DFT results

PdSb<sub>3</sub>Sr (Pbcm, No. 57) was studied in r²SCAN+rVV10, where its occupation n_4d per Pd atom equals 9.3, its centroid of the occupied Pd 4d PDOS (E<sub>F</sub> = 0) equals -3.74 eV, its occupation n_5s per Sb atom equals 1.8, its centroid of the occupied Sb 5s PDOS (E<sub>F</sub> = 0) equals -9.26 eV, its occupation n_5p per Sb atom equals 3.6 and its centroid of the occupied Sb 5p PDOS (E<sub>F</sub> = 0) equals -2.84 eV.